Simulation summary

Calculations on bis(2,4-dimethylpentadienyl)ruthenium adsorbed on bare Co(0001) (1.47 nm² cell) with r2SCAN+rVV10 (remark: a lower, reacted state exists) yield a shortest distance from the molecule's C to the surface's Co of 2.23 Å, an elongation of the molecule's most stretched Ru-C bond on adsorption of 14 % and a net Bader charge of the adsorbed molecule of -0.01 e.